At the DFT-LDA level, SiTe2 in Ibam (+1.5% biaxial strain in the (001) plane) shows a min. optical phonon freq. at Γ (imag. as negative) of 42.65 1/cm.
At the MACE-MPA-0 (machine-learned potential) level, B11 TiAg (shear strain of +1.2% between the [100] and [001] directions) shows a min. optical phonon freq. at Γ (imag. as negative) of 84.71 1/cm.
At the DFT (PBEsol) level, Li$_3$H$_2$F in Immm shows a min. optical phonon freq. at Γ (imag. as negative) of 273.4 1/cm, a direction-averaged optical dielectric constant of 3.159 and a mean long-wavelength refractive index of 1.777.
According to HSE06 hybrid DFT, TaNSe in C2/m has a min. optical phonon freq. at Γ (imag. as negative) of 14.07 1/cm.
According to HSE06 hybrid DFT, BaAgGa$_3$ in I$\bar{4}$m2 has a min. optical phonon freq. at Γ (imag. as negative) of 56.29 1/cm.
At the r2SCAN meta-GGA level, CaIrSn in P4/nmm (at 3 GPa) shows a min. optical phonon freq. at Γ (imag. as negative) of 90.87 1/cm.
According to PET-OMat-S (machine-learned potential), Pb2ZnSSe2 in P-3m1 has a min. optical phonon freq. at Γ (imag. as negative) of -41.28 1/cm.
At the r2SCAN meta-GGA level, Ga$_5$AlN$_2$As$_4$ in P3m1 shows a min. optical phonon freq. at Γ (imag. as negative) of 43.02 1/cm.
At the DFT-LDA level, half-Heusler ZrIrSb shows a min. optical phonon freq. at Γ (imag. as negative) of 181.8 1/cm.
According to MACE-MPA-0 (machine-learned potential), full-Heusler LuPd$_2$Sn (shear strain of +0.75% between the [001] and [110] directions) has a min. optical phonon freq. at Γ (imag. as negative) of 73.25 1/cm.
According to r2SCAN meta-GGA, CuPdSrGe2 in I-4m2, tetragonal (under 12 GPa pressure) has a min. optical phonon freq. at Γ (imag. as negative) of 64.88 1/cm.
According to HSE06+D3(BJ), SnCl3Br in Pmn21 has a min. optical phonon freq. at Γ (imag. as negative) of 28.14 1/cm.
According to HSE06 hybrid DFT, KLu$_2$NbO$_6$ in R3 has a min. optical phonon freq. at Γ (imag. as negative) of 96.90 1/cm.
According to DFT (PBEsol), Rb$_2$InBi in Cmcm has a min. optical phonon freq. at Γ (imag. as negative) of -47.27 1/cm.
According to SevenNet-0 (machine-learned potential), VMo5Al2 in P-4m2 has a min. optical phonon freq. at Γ (imag. as negative) of 134.1 1/cm.
According to MACE-MPA-0 (machine-learned potential), Ti3O in Cmmm has a min. optical phonon freq. at Γ (imag. as negative) of 72.06 1/cm.
According to DFT-LDA, Ge4Se2STe in Cmmm has a min. optical phonon freq. at Γ (imag. as negative) of -103.6 1/cm.
According to CAM-B3LYP, CsSnGaF$_6$ in P1 (remark: doubtful: this method may have relaxed the cell to another structure than the given one) has a min. optical phonon freq. at Γ (imag. as negative) of 20.90 1/cm.
According to rVV10, AuNO$_2$F$_6$ in P2/m has a min. optical phonon freq. at Γ (imag. as negative) of 18.78 1/cm.
According to Stillinger-Weber (force field), hexagonal gallium nitride (shear strain of +2.25% between the [1$\bar{1}$00] and [11$\bar{2}$0] directions) has a min. optical phonon freq. at Γ (imag. as negative) of 170.9 1/cm.
At the DFT (PBEsol) level, ZnTa2O6 in P42/mnm (+3% uniaxial strain along [001]) shows a min. optical phonon freq. at Γ (imag. as negative) of 32.17 1/cm, a direction-averaged optical dielectric constant of 5.710, a mean long-wavelength refractive index of 2.390 and a refractive index difference n$_e$ − n$_o$ of 0.094.
At the MACE-MPA-0 (machine-learned potential) level, In$_3$Ga$_2$As$_4$Sb in R3m (-1% isotropic strain within the (0001) plane) shows a min. optical phonon freq. at Γ (imag. as negative) of 26.25 1/cm.
According to DFT (PBEsol), Ti5TaSb2 in P-4m2 has a min. optical phonon freq. at Γ (imag. as negative) of 85.42 1/cm.
At the r2SCAN meta-GGA level, La2Rh2AlSi in P4mm shows a min. optical phonon freq. at Γ (imag. as negative) of 89.94 1/cm.
At the PET-OMat-S (machine-learned potential) level, InGa$_3$P$_4$ in P3m1 shows a min. optical phonon freq. at Γ (imag. as negative) of 50.93 1/cm.
At the PET-OMat-S (machine-learned potential) level, LiCu$_2$N$_2$ in I4/mmm shows a min. optical phonon freq. at Γ (imag. as negative) of -100.8 1/cm.
According to PET-OMat-S (machine-learned potential), Ta$_7$Al in Cmmm has a min. optical phonon freq. at Γ (imag. as negative) of 74.43 1/cm.
According to DFT (PBEsol), Ir$_4$As$_4$TeSe$_3$ in R3 has a min. optical phonon freq. at Γ (imag. as negative) of 109.6 1/cm.
According to MACE-MPA-0 (machine-learned potential), Ni$_3$PdGa$_8$ in Pm$\bar{3}$m has a min. optical phonon freq. at Γ (imag. as negative) of 98.31 1/cm.
According to DFT (PBEsol), RbLiO$_2$ in P6$_3$/mmc has a min. optical phonon freq. at Γ (imag. as negative) of -129.2 1/cm, a direction-averaged optical dielectric constant of 3.032, a mean long-wavelength refractive index of 1.741 and a refractive index difference n$_e$ − n$_o$ of 0.175.
According to DFT (PBEsol), LaZrAg$_2$Sb$_2$ in P$\bar{3}$m1 has a min. optical phonon freq. at Γ (imag. as negative) of 63.39 1/cm.
According to DFT (PBEsol), K$_2$NaAg$_3$Sb$_2$ in R$\bar{3}$m has a min. optical phonon freq. at Γ (imag. as negative) of 18.48 1/cm.